Zr2AlSi3 (Amm2) was studied in r²SCAN, where its ε2^inter(0.5 eV) equals 34, its ε2^inter(0.75 eV) equals 29, its ε2^inter(1 eV) equals 26, its ε2^inter(1.25 eV) equals 26, its ε2^inter(1.5 eV) equals 22 and its ε2^inter(2 eV) equals 20.
tetragonal MnNi9Ge2 (manganese nickel germanide) (P4/mmm) was studied in r²SCAN, where its ε2^inter(0.5 eV) equals 98, its ε2^inter(0.75 eV) equals 63, its ε2^inter(1 eV) equals 59, its ε2^inter(1.25 eV) equals 42, its ε2^inter(1.5 eV) equals 40 and its ε2^inter(2 eV) equals 25.
orthorhombic Ba-Cu-Bi compound BaCuBi3 (Pmn21) was studied in r²SCAN+rVV10, where its ε2^inter(3 eV) equals 11 and its ε2^inter(5 eV) equals 6.5.
orthorhombic Ra2Ge (radium germanide) (Pnma) was studied in r²SCAN, where its ε2^inter(0.5 eV) equals 2.2, its ε2^inter(0.75 eV) equals 3.9, its ε2^inter(1 eV) equals 7.3, its ε2^inter(1.25 eV) equals 15, its ε2^inter(1.5 eV) equals 22 and its ε2^inter(2 eV) equals 21.
hexagonal Ti-Cu-Bi compound Ti5CuBi3 (P63/mcm) was studied in r²SCAN, where its ε2^inter(3 eV) equals 12 and its ε2^inter(5 eV) equals 13.
Within r²SCAN, orthorhombic La-Rh-Pt compound La5Rh2Pt2 (Cmce) is found to have an ε2^inter(0.5 eV) of 82, an ε2^inter(0.75 eV) of 65, an ε2^inter(1 eV) of 46, an ε2^inter(1.25 eV) of 36, an ε2^inter(1.5 eV) of 27 and an ε2^inter(2 eV) of 17.
Within r²SCAN, tetragonal Fe2RuZnN (iron ruthenium zinc nitride) (P4/mmm) is found to have an ε2^inter(3 eV) of 13 and an ε2^inter(5 eV) of 8.2.
Within r²SCAN, orthorhombic La-In-Sn compound La2In3Sn3 (Pmmm) is found to have an ε2^inter(0.5 eV) of 93, an ε2^inter(0.75 eV) of 57, an ε2^inter(1 eV) of 41, an ε2^inter(1.25 eV) of 33, an ε2^inter(1.5 eV) of 29 and an ε2^inter(2 eV) of 19.